Within r2SCAN, FeNi₃ (space group Cmmm) is found to have a g(EF) of 0.79 per eV per atom.
Within r2SCAN, MnAl5 (space group I4/mcm) is found to have a g(EF) of 0.46 per eV per atom.
Within r2SCAN, Fe2Ge (space group I4/mmm) is found to have a g(EF) of 0.59 per eV per atom.
Within r2SCAN, LaPt₂Al₄Si (space group P4/nmm) is found to have a g(EF) of 0.38 per eV per atom.
Within r2SCAN, BaNi2Ge (space group Pmmn) is found to have a g(EF) of 0.48 per eV per atom.
Within r2SCAN, Nb6WPt (space group I4/mmm) is found to have a g(EF) of 0.73 per eV per atom.
Within r2SCAN+rVV10, Sr₃ScZr₂As₆ (space group C2/m) is found to have a g(EF) of 0.23 per eV per atom.
Within r2SCAN, CuAu4Zn3 (space group I4/mmm) is found to have a g(EF) of 0.26 per eV per atom.